Computed values

Crystal & Symmetry & System & Method & Theoretical electronic band gap [eV] & observed \\
\hline
MnNiS2O8 & P-3m1 & - & DFT-HSE06 & 5.02 & - \\
Sr2Nb2O7 & No. 36 & -4.5% biaxial strain in the (001) plane & DD-RSH-CAM & 5.95 & unstrained Sr2Nb2O7 (layered perovskite, Cmc21): band gap = 3.9 eV \\
Ru7Ga3 & No. 12 & - & HSE12s & 0.00 & - \\
Li2Al2SiS6 & No. 9 & on the lattice of Li2Ga2SiS6 & r2SCANh & 4.09 & - \\
PbCd2SeTe2 & No. 156 & at 1 GPa & LC-ωPBE & 4.98 & - \\
Pb2HfSnO6 & No. 123 & - & GW (G0W0@r2SCAN) & 3.06 & - \\
Cs3RbOBr2 & No. 71 & - & DFT (LDA) & 0.44 & - \\
ordered Ga0.5Al0.5P0.5As0.5 & No. 25 & - & sX-LDA & 1.56 & - \\
SrCa2Cr3Ni3P6 & No. 22 & at 9 GPa & DFT-HSE06 & 0.00 & - \\
In4Ga2Te3Se3 & P3m1 & +2.4% biaxial strain in the (0001) plane, other dimensions held & HSE06+D3 & 0.64 & - \\
ordered Ta0.5Nb0.5Co2Mo & No. 115 & +0.5% biaxial strain in the (001) plane & OFR2 & 0.00 & - \\
TiNb2 & Cmcm & -1% biaxial strain in the (100) plane & DFT-HSE06 & 0.00 & - \\